Simulation summary

At the r2SCAN level, CuMnSe2 [P-4m2] shows a Cu 3d orbital occupancy per atom of 9.6, a Cu 3d-band center vs. EF (occupied states) of -2.26 eV, a Mn 3d orbital occupancy per atom of 5.3, a Mn 3d-band center vs. EF (occupied states) of -3.12 eV, a Se 4p orbital occupancy per atom of 4.9 and a Se 4p-band center vs. EF (occupied states) of -3.15 eV. According to r2SCAN, NaAlSi3O8 [Pc] has an average electron effective mass of 0.51 m_0. At the r2SCAN level, Na5WO6 [C2/m] shows a calculated energy band gap of 0.00 eV. At the r2SCAN level, Ni2GaSi [P4/mmm] shows a ρλ along the worst axis of 16.1 ×10⁻¹⁶ Ω m². At the r2SCAN+rVV10 level, BH3Se [Pmc21] shows a B 2p orbital occupancy per atom of 2.5, an occupied B 2p band centre relative to the VBM of -2.48 eV, a H 1s orbital occupancy per atom of 0.9, an occupied H 1s band centre relative to the VBM of -3.46 eV, a Se 4p orbital occupancy per atom of 4.0 and an occupied Se 4p band centre relative to the VBM of -2.53 eV. According to r2SCAN, Sc6IrIn5 [Immm] has a 450 nm reflectance of 50 %, a 550 nm reflectance of 48 %, a 633 nm reflectance of 49 % and a 650 nm reflectance of 49 %. At the r2SCAN+rVV10 level, C10H10O4S2 [P-1] shows a hole effective mass along a direction 16° from [01−1] of 0.86 m_0, a hole effective mass along a direction 11° from [011] of 2.2 m_0 and an effective mass of holes at 4° to the bc-plane normal of 10 m_0. According to HSE06, PmTb3N4 [P2/c] (remark: 4f levels left out) has a calculated min. direct gap of 0.74 eV.